Simulation summary

Formula, System, Theory, Remark, Interatomic distance between bonded In and C atoms [angstrom], Closest In–Ti contact distance to the surface [angstrom], Longest In–Ti bond length to the surface [angstrom], z coordinate relative to the highest non-hydrogen atom of the slab without adsorbate [angstrom]
bare TiN(100) surface, "In atom (in CH3In; bonded to C, and to 2 Ti of the surface) of the adsorbed product of the step InMe2* → InMe* + Me* (earlier: InMe3 dissociates at its bond to Me), adsorbed at an areal density of 0.86/nm²", r2SCAN+rVV10, the program warned about the relaxation's electronic state; the product may have lower forms, 2.25, 2.81, 3.14, 2.4